Calculated properties

Compound & Space group & Case & Method & Result \\
\hline
PtPd3Cu3 & R-3 & - & DFT (r2SCAN) & V/N 13.6 Å³ per atom \\
ordered Hf0.25Zr0.75MnRhGe & P-43m & - & LC-ωPBE & theoretical electronic band gap 4.90 eV \\
MoCoGa(110) surface & I4mm & thickness t = 13.7 Å & DFT (r2SCAN) & density of states within about 0.2 eV of the Fermi energy 0.525 states/eV per atom; spin polarisation of the electronic states near the Fermi level -2.92 %; largest atomic spin magnetic moment 1.576 μ_B \\
KCrO2 & C2/m & Sn_{Cr} defect, 1 in every 8 substituted & hybrid DFT (HSE06) & theoretical max. energy gap near EF 3.065 eV; theoretical energy separation between the highest filled and lowest empty states 1.011 eV; largest atomic spin magnetic moment 2.888 μ_B \\